DFT results

formula  space group  system  functional  result
BiLu2O2  I4/mmm  -  r²SCAN+rVV10, for the best-conducting or the mean polarisation  lowest plasmon resonance energy (max-conductivity or avg. polarization) 2.36 eV
ZrPtSe4  P-3m1  -  r²SCAN+rVV10  net magnetic moment μ 0.00 μB per atom
Ru2Y2I  P63/mmc  -  r²SCAN+rVV10, from the Fermi surface  ⟨ωp⟩ 2.71 eV
Al16Pd9  Fm-3m  -  r²SCAN  median-to-maximum ratio of the plasma frequencies along the three principal axes 1
tetragonal LaOCl  P4/nmm  -  r²SCAN+D4  net magnetic moment μ 0.00 μB per atom
Ru2Y5Ge  I4/mcm  wavelength: 633, thickness: 10  GGA-PBEsol  average C_abs/V of a small sphere in water (λ = 400–700 nm) 14.3 μm² per μm³; average C_abs/V of a small sphere in water (λ = 700–1350 nm) 4.3 μm² per μm³; imaginary part of the interband dielectric function averaged over 800–2500 nm 41.4
AgLiTe  Pnma  -  r²SCAN  cell volume per atom 24.4 Å3/atom
Ag2CaSr3O6  Cm  -  r²SCAN+rVV10  calculated band gap 0.00 eV
MgSeI6  P312  -  r²SCAN  Vzz(I) 70.42 10²¹ V/m²; field-gradient asymmetry (Vxx − Vyy)/Vzz at the I nucleus 0.46; ¹²⁷I nuclear quadrupole coupling constant 1171.5 MHz
Ti4La4SrO15  P3c1  -  r²SCAN  net magnetic moment μ 0.00 μB per atom
antifluorite K2O  Fm-3m  -  r²SCAN  optical dielectric constant calculated with r2SCAN 2.93
TlNbZrC  P-6m2  -  GGA-PBEsol  300 K nanowire resistivity for a square cross section 8 nm on a side 58.7 uOhm cm